Calculated properties

Within r²SCAN, neutral V_Al (site 3 of 3) in Al2O3 (alumina) in R-3, rhombohedral (40-atom supercell) is found to have a mean radial displacement of the defect's first coordination shell (positive outward) of 0.133 angstrom and a displacement d_max of the most displaced host atom of 0.181 angstrom.
Within GGA-PBEsol, neutral Hg_Se in zinc-blende mercury selenide (32-atom supercell) is found to have a mean radial displacement of the defect's first coordination shell (positive outward) of 0.213 angstrom and a displacement d_max of the most displaced host atom of 0.213 angstrom.
Neutral V_Te (site 3 of 4) in WMo3Se4Te4 in P3m1, trigonal (36-atom supercell) was studied in rVV10, where its mean radial displacement of the defect's first coordination shell (positive outward) equals 0.128 angstrom and its displacement d_max of the most displaced host atom equals 0.241 angstrom.
Within GGA-PBEsol, neutral V_As (site 2 of 4) in Ga5AlP2As4 in Pm, monoclinic (24-atom supercell) is found to have a mean radial displacement of the defect's first coordination shell (positive outward) of -0.157 angstrom and a displacement d_max of the most displaced host atom of 0.393 angstrom.
Within GGA-PBE, neutral Ge_Si (site 1 of 2) in GeSi2N4 in Cc, monoclinic (28-atom supercell) is found to have a mean radial displacement of the defect's first coordination shell (positive outward) of 0.098 angstrom and a displacement d_max of the most displaced host atom of 0.103 angstrom.
Neutral V_Ti in SrTiO3 (strontium titanate) in Amm2, orthorhombic (30-atom supercell) was studied in GGA-PBEsol, where its mean radial displacement of the defect's first coordination shell (positive outward) equals 0.094 angstrom and its displacement d_max of the most displaced host atom equals 0.174 angstrom.
Within GGA-PBEsol, neutral Ta_Sn in Ta6SnPb in Pm-3, cubic (32-atom supercell) is found to have a mean radial displacement of the defect's first coordination shell (positive outward) of -0.033 angstrom and a displacement d_max of the most displaced host atom of 0.033 angstrom.
Neutral V_C (next to 3 Hf, 1 Nb and 2 Ta) in Hf2TaNbC4 in P2/m, monoclinic (32-atom supercell) was studied in GGA-PBEsol, where its mean radial displacement of the defect's first coordination shell (positive outward) equals 0.084 angstrom and its displacement d_max of the most displaced host atom equals 0.117 angstrom.
Neutral V_Te (site 4 of 5) in Hg3Zn3SeTe5 in P3m1, trigonal (36-atom supercell) was studied in GGA-PBEsol, where its mean radial displacement of the defect's first coordination shell (positive outward) equals -0.474 angstrom and its displacement d_max of the most displaced host atom equals 0.776 angstrom.
Within GGA-PBE, neutral V_O (next to 2 Mg and 2 Zn) in ordered Mg0.25Zn0.75O in Amm2, orthorhombic (32-atom supercell) is found to have a mean radial displacement of the defect's first coordination shell (positive outward) of -0.093 angstrom and a displacement d_max of the most displaced host atom of 0.200 angstrom.
Neutral V_Ga in ordered Ga0.5Al0.5P in R3m, rhombohedral (28-atom supercell) was studied in GGA-PBEsol, where its mean radial displacement of the defect's first coordination shell (positive outward) equals -0.003 angstrom and its displacement d_max of the most displaced host atom equals 0.539 angstrom.
Within GGA-PBEsol, neutral V_In (next to 6 In and 6 Sc) in ScNbInC in P-6m2, hexagonal (32-atom supercell) is found to have a mean radial displacement of the defect's first coordination shell (positive outward) of 0.007 angstrom and a displacement d_max of the most displaced host atom of 0.035 angstrom.
Within GGA-PBE, neutral V_O (site 2 of 4) in Ba3TaTi2O9 in P4/mmm, tetragonal (30-atom supercell) is found to have a mean radial displacement of the defect's first coordination shell (positive outward) of 0.182 angstrom and a displacement d_max of the most displaced host atom of 0.182 angstrom.
A neutral P vacancy (next to 4 Ga) in InGa2P3 in P3m1 (24-atom cell) was studied in r²SCAN, where its mean radial displacement of the defect's first coordination shell (positive outward) equals -0.091 angstrom and its displacement d_max of the most displaced host atom equals 0.417 angstrom.
A neutral S-on-Cd antisite in zinc-blende CdS in F-43m (32-atom cell) was studied in GGA-PBEsol, where its mean radial displacement of the defect's first coordination shell (positive outward) equals -0.021 angstrom.
Within GGA-PBEsol, a neutral Sn-on-Hf antisite in Zn2HfSnO6 in R3 (40-atom cell) is found to have a mean radial displacement of the defect's first coordination shell (positive outward) of 0.005 angstrom and a displacement d_max of the most displaced host atom of 0.066 angstrom.
A neutral Ge vacancy (site 5 of 5) in SnGe4 in Cm (30-atom cell) was studied in GGA-PBEsol, where its mean radial displacement of the defect's first coordination shell (positive outward) equals -0.480 angstrom and its displacement d_max of the most displaced host atom equals 0.559 angstrom.
Within GGA-PBE, neutral In_Ga in InGaO3 in R32, rhombohedral (40-atom supercell) is found to have a mean radial displacement of the defect's first coordination shell (positive outward) of 0.111 angstrom and a displacement d_max of the most displaced host atom of 0.152 angstrom.
Neutral V_Ge in TiGeO4 in I41/a, tetragonal (24-atom supercell) was studied in GGA-PBEsol, where its mean radial displacement of the defect's first coordination shell (positive outward) equals 0.155 angstrom and its displacement d_max of the most displaced host atom equals 0.168 angstrom.
Neutral V_Pb in Pb2TiTaO6 in P4/mmm, tetragonal (30-atom supercell) was studied in r²SCAN, where its mean radial displacement of the defect's first coordination shell (positive outward) equals 0.039 angstrom and its displacement d_max of the most displaced host atom equals 0.240 angstrom.
Within GGA-PBE, neutral V_O (next to 1 Hf and 2 Zr) in ordered Hf0.5Zr0.5O2 in Cmmm, orthorhombic (24-atom supercell) is found to have a mean radial displacement of the defect's first coordination shell (positive outward) of -0.007 angstrom and a displacement d_max of the most displaced host atom of 0.041 angstrom.
A neutral O vacancy (next to 1 Si and 2 Sn) in Sn3SiO8 in Immm (36-atom cell) was studied in GGA-PBEsol, where its mean radial displacement of the defect's first coordination shell (positive outward) equals -0.054 angstrom and its displacement d_max of the most displaced host atom equals 0.211 angstrom.
Neutral V_Zn in B1 zinc oxide (32-atom supercell) was studied in GGA-PBE, where its mean radial displacement of the defect's first coordination shell (positive outward) equals 0.160 angstrom and its displacement d_max of the most displaced host atom equals 0.160 angstrom.
A neutral Zr-on-Os antisite in OsZr in Pm-3m (32-atom cell) was studied in GGA-PBE, where its mean radial displacement of the defect's first coordination shell (positive outward) equals 0.054 angstrom and its displacement d_max of the most displaced host atom equals 0.054 angstrom.
Neutral V_N (site 5 of 6) in ordered Ga0.5Al0.5N in Cm, monoclinic (36-atom supercell) was studied in GGA-PBE, where its mean radial displacement of the defect's first coordination shell (positive outward) equals -0.043 angstrom and its displacement d_max of the most displaced host atom equals 0.141 angstrom.
Within GGA-PBEsol, neutral V_Zr in rock-salt zirconium nitride in Fm-3m, cubic (32-atom supercell) is found to have a mean radial displacement of the defect's first coordination shell (positive outward) of 0.060 angstrom and a displacement d_max of the most displaced host atom of 0.060 angstrom.
Neutral V_Rb (20-fold site) in Rb2Hf2O5 in P4/mmm, tetragonal (36-atom supercell) was studied in GGA-PBEsol, where its mean radial displacement of the defect's first coordination shell (positive outward) equals 0.000 angstrom and its displacement d_max of the most displaced host atom equals 0.095 angstrom.
Neutral V_Nb in A15 niobium-germanium in Pm-3n, cubic (32-atom supercell) was studied in GGA-PBEsol, where its mean radial displacement of the defect's first coordination shell (positive outward) equals 0.002 angstrom and its displacement d_max of the most displaced host atom equals 0.197 angstrom.
Within GGA-PBE, neutral Cl_Br in ordered AuCl0.5Br0.5 in I41md, tetragonal (biaxial ε∥ = -2.4% on (001), 32 atoms/cell) is found to have a mean radial displacement of the defect's first coordination shell (positive outward) of -0.052 angstrom and a displacement d_max of the most displaced host atom of 0.067 angstrom.
Within GGA-PBEsol, neutral C_N (site 2 of 5) in Hf2Zr4CN5 in P3m1, trigonal (36-atom supercell) is found to have a mean radial displacement of the defect's first coordination shell (positive outward) of -0.010 angstrom and a displacement d_max of the most displaced host atom of 0.024 angstrom.
A neutral Sn vacancy in Ru2FeSn in Fm-3m (32-atom cell) was studied in GGA-PBEsol, where its mean radial displacement of the defect's first coordination shell (positive outward) equals -0.169 angstrom and its displacement d_max of the most displaced host atom equals 0.169 angstrom.
Within PBE+D3(BJ), a neutral Se vacancy in MoSSe in P-6m2 (24-atom cell) is found to have a mean radial displacement of the defect's first coordination shell (positive outward) of -0.050 angstrom and a displacement d_max of the most displaced host atom of 0.063 angstrom.